Task: estimate the transition-state theory on ωB97M-V//r2SCAN+rVV10 result for the reaction [C6H4N3]* + MoO2Cl2 → Cl* + [C6H4N3]MoO2Cl at a full inhibitor layer of benzotriazole (bound by benzotriazole + OH* → C6H4N3* + H2O; 2.1 per nm²), less one molecule per cell, on non-crystalline SiO2 with 4.1 surface OH groups per square nanometer (supercell area 1.45 nm², p_gas = 10 Pa) (remark: not checked against measurements; an unconfirmed saddle; one patch of a glass that a learned potential made; the reference layer relaxed to a lower form; the separated products may be too high; the slab has a lower form; with estimated vibrations).
Answer: log10 of the net rate per site in s⁻¹, ignoring competing reactions (250 °C) -6.3, log10 of the net rate per site in s⁻¹, ignoring competing reactions (400 °C) -5.0 and log10 of the net rate per site in s⁻¹, ignoring competing reactions (550 °C) -4.1